{"formula": "LaLu5Bi2O6", "sg": "Cm", "xc": "MACE-MPA-0 (machine-learned potential)", "remark": "doubtful: it relaxed to a cell whose proportions differ from the given one's by over 8%", "bulk modulus K [GPa]": 89}
{"formula": "tetragonal BaScSb", "sg": "P4/nmm", "xc": "DFT-PBEsol", "calculated bandgap energy [eV]": 0.00}
{"formula": "rhombohedral La2O3", "sg": "R-3", "observed": "La2O3 (P-3m1): band gap 6.0 eV", "xc": "DFT-PBEsol", "calculated bandgap energy [eV]": 3.54}
{"formula": "C40 VSi2", "sg": "P6222", "case": "+2% biaxial strain in the (11-20) plane", "xc": "HISS", "remark": "without LO-TO splitting", "highest Γ-point phonon frequency [cm-1]": 443}